compound  space group  system  method  nearest-neighbor distance of Se in bulk, q = +1 [Å]  q_Löwdin(Se), bulk, defect charge +1 [e]
aluminium nitride (AlN)  P63mc  substitutional Se on the N site at a pure-screw threading dislocation (b = c), b = [0001], line direction [0001], lowest-energy core found, one defect every 10.0 Å along the line  r2SCAN  2.28  -0.15